Simulation summary

Within r2SCAN+U+rVV10, YMoSbO₆ in P4̄2₁m, No. 113 is found to have a formation energy of -2.4 eV/atom. Within r²SCAN, KCa₂La₂BiFe₂TiO₁₂ in P1̄, No. 2 (remark: the magnetic order is undecided) is found to have a largest atomic moment of 3.87 μB, a magnetisation of 0.20 T and a lead of parallel spins over the best other order of -162.8 meV per magnetic atom. Within r²SCAN, the K-Ba-Pd compound KBaPd₆ in P6̄m2, No. 187 is found to have a calculated band gap of 0.0 eV. The (0001) surface plane of platinum zirconium nitride Pt₂Zr₅N₄ in P3̄m1, No. 164 was studied in r²SCAN, where its surface energy equals 1.2 J/m2. Within RPBE, the (1 1 1) surface plane of thorium osmium boride ThOs₂B₂ in Fddd, No. 70 (remark: on (111), nearest to B and Os) is found to have an energy of N2's fragments side by side in RPBE of -0.99 eV. InSbO₂F₄ in P2/c, No. 13 was studied in r2SCAN+rVV10, where its formation energy equals -2.3 eV/atom. the rubidium hafnium nitride RbHf₃N₄ in P6̄m2, No. 187 was studied in r²SCAN, where its bulk modulus equals 164 GPa. Within r²SCAN, CuZn₁₆Sn₈Si₈P₃₁ in P1, No. 1 is found to have a density of 4.06 g/cm³, an energy above competing phases of 42 meV/atom and a cohesive energy of 3.35 eV/atom. Within r²SCAN, Ti₂₄Ga₆Ge₆O in P6̄2m, No. 189 (treated as non-magnetic) is found to have a volume of 16 Å³/atom. the Zr-Ta-Al compound Zr₂Ta₄Al₇ in R3̄m, No. 166 was studied in r²SCAN (remark: the magnetic order is undecided), where its net magnetic moment equals 0.0 μB/atom. the sodium calcium manganese oxide NaCa₃Mn₆O₁₆ in Cm, No. 8 was studied in r²SCAN, where its formation energy equals -2.3 eV/atom. Within r²SCAN, BeThPO₄N in P2₁/c, No. 14 is found to have a net magnetic moment of 0.0 μB/atom.